Calculated properties

According to ωB97X-D3(BJ), the pre-reactive complex for gas-phase ligand exchange between MoO2I2 and Al(CH3)3 to form MoO2(CH3)I and Al(CH3)2I (singlet spin state) has a distance between the Mo and I atoms whose bond is broken in the reaction of 2.55 Å, a Mo-I Mayer bond order (bond broken by the reaction) of 1.21, a distance between the Al and C atoms whose bond is broken in the reaction of 1.98 Å, an Al-C Mayer bond order (bond broken by the reaction) of 1.01, a d(Mo–C) for the bond formed by the reaction of 3.59 Å and a Mayer bond order of the Mo–C bond formed in the reaction of 0.04.
At the ωB97X-D3(BJ) level, the gas-phase ligand-exchange reaction MoCl4 + AlI3 → MoCl3I + AlClI2 shows a length of the newly formed Mo–I bond in the first product of 2.54 Å, a Mayer's bond order for the new molybdenum-iodine bond in the first-listed product of 1.26 and a Hirshfeld atomic charge of molybdenum in product 1 of 0.54 e.
At the ωB97X-D3(BJ) level, the gas-phase protolysis Mo(CH2CHCH2)Cp(CO)2 + HI → MoCpI(CO)2 + CH3CHCH2 shows a length of the newly formed Mo–I bond in the first product of 2.61 Å, a Mayer's bond order for the new molybdenum-iodine bond in the first-listed product of 1.13, a Hirshfeld atomic charge of molybdenum in product 1 of 0.35 e, a d(H–C) of the new bond in the second product of 1.10 Å and a H–C Mayer bond order in the second product (new bond) of 0.96.
According to ωB97X-D3(BJ), the activated complex in the gas-phase protolytic reaction between MoO2I2 and HCl that yields MoO2ClI and HI (singlet pathway) has a breaking molybdenum–iodine bond distance of 2.86 Å, a Mayer bond order (MBO) of the Mo–I bond being broken of 0.62, a breaking hydrogen–chlorine bond distance of 1.71 Å, a Mayer bond order (MBO) of the H–Cl bond being broken of 0.30, a Mo-Cl distance (forming bond) of 2.48 Å and a Mayer bond index for the forming Mo-Cl bond of 0.67.
At the ωB97X-D3(BJ) level, the gas-phase ligand-exchange reaction MoO2Cl2 + SiH2I2 → MoO2ClI + SiH2ClI shows a length of the newly formed Mo–I bond in the first product of 2.57 Å, a Mayer's bond order for the new molybdenum-iodine bond in the first-listed product of 1.12, a Hirshfeld atomic charge of molybdenum in product 1 of 0.82 e, a d(Si–Cl) of the new bond in the second product of 2.04 Å, a Si–Cl Mayer bond order in the second product (new bond) of 1.18 and a net charge on Si in the second product from Hirshfeld population analysis of 0.30 e.
At the ωB97X-D3(BJ) level, an intermediate in the gas-phase ligand-exchange reaction MoO2I2 + BH3 → MoH(O)2I + BH2I (singlet spin state, old bonds retained alongside the new) shows a distance between the Mo and I atoms whose bond is broken in the reaction of 2.75 Å, a Mo-I Mayer bond order (bond broken by the reaction) of 0.66, a distance between the B and H atoms whose bond is broken in the reaction of 1.23 Å, a B-H Mayer bond order (bond broken by the reaction) of 0.79, a d(Mo–H) for the bond formed by the reaction of 2.15 Å and a Mayer bond order of the Mo–H bond formed in the reaction of 0.16.
According to ωB97X-D3(BJ), the activated complex in the gas-phase abstraction reaction of MoO2I2 with atomic hydrogen that yields MoO2I and HI (on the doublet surface) has a breaking molybdenum–iodine bond distance of 2.68 Å, a Mayer bond order (MBO) of the Mo–I bond being broken of 0.78, a H-I distance (forming bond) of 1.90 Å and a Mayer bond index for the forming H-I bond of 0.40.
At the ωB97X-D3(BJ) level, an intermediate of the gas-phase abstraction MoO2I2 + H → MoO2I + HI (doublet, with both the old and the new bonds) shows a distance between the Mo and I atoms whose bond is broken in the reaction of 2.74 Å, a Mo-I Mayer bond order (bond broken by the reaction) of 0.59, a d(H–I) for the bond formed by the reaction of 1.62 Å and a Mayer bond order of the H–I bond formed in the reaction of 0.93.
According to ωB97X-V, the transition state of the gas-phase ligand exchange MoI4 + Si2H6 → MoHI3 + SiH3SiH2I (triplet path) has a breaking molybdenum–iodine bond distance of 2.84 Å, a Mayer bond order (MBO) of the Mo–I bond being broken of 0.74, a breaking silicon–hydrogen bond distance of 1.66 Å, a Mayer bond order (MBO) of the Si–H bond being broken of 0.46, a Mo-H distance (forming bond) of 1.79 Å and a Mayer bond index for the forming Mo-H bond of 0.44.
At the ωB97X-D3(BJ) level, the product complex of the vapor-phase ligand redistribution MoO2I2 + AlH(CH3)2 → MoH(O)2I + Al(CH3)2I (singlet spin state) shows a distance between the Mo and I atoms whose bond is broken in the reaction of 2.72 Å, a Mo-I Mayer bond order (bond broken by the reaction) of 0.93, a distance between the Al and H atoms whose bond is broken in the reaction of 3.95 Å, an Al-H Mayer bond order (bond broken by the reaction) of 0.00, a d(Mo–H) for the bond formed by the reaction of 1.68 Å and a Mayer bond order of the Mo–H bond formed in the reaction of 0.90.
According to ωB97X-D3(BJ), the reactant complex of the gas-phase ligand exchange MoI4 + SiH2Cl2 → MoClI3 + SiH2ClI (triplet) has a distance between the Mo and I atoms whose bond is broken in the reaction of 2.53 Å, a Mo-I Mayer bond order (bond broken by the reaction) of 1.25, a distance between the Si and Cl atoms whose bond is broken in the reaction of 2.04 Å, a Si-Cl Mayer bond order (bond broken by the reaction) of 1.14, a d(Mo–Cl) for the bond formed by the reaction of 3.82 Å and a Mayer bond order of the Mo–Cl bond formed in the reaction of 0.04.
According to ωB97X-D3(BJ), gas-phase abstraction from MoO2I2 by atomic hydrogen to form MoO2I and HI has a length of the reacting Mo–I bond in the first reactant of 2.57 Å, a Mayer's bond order for the reacting molybdenum-iodine bond in the first-listed reactant of 1.12 and a Hirshfeld stockholder charge of the first reactant's molybdenum atom of 0.75 e.